Computed values

Task: estimate the r²SCAN result for Rb4Au7Sn2 (R-3m, no. 166).
Answer: magnetic moment 0.00 μB/atom

Q: What does r²SCAN give for Ag7Hg2Cl11 (C2/m)?
A: The magnetic moment is 0.00 μB/atom.

Q: What does rev-vdW-DF2 give for RhTa2S6 (C2/m, no. 12)?
A: The magnetic moment is 0.00 μB/atom.

Task: estimate the r2SCAN+U result for K2V4O9 (I-4).
Answer: magnetic moment 0.00 μB/atom